At the r2SCAN meta-GGA level, copper replacing aluminum at a Σ5 (210)[001] symmetrical tilt boundary in CsCl-structured RuAl (2.51 solutes per nm² of boundary) shows a shortest Cu-Al distance of 2.37 Å, a shortest Cu-Ru distance of 2.57 Å, a shortest Cu-Cu distance of 2.98 Å, a Bader charge of the Cu solute of -0.25 e and an expansion normal to the boundary, relative to the clean one of -0.04 Å.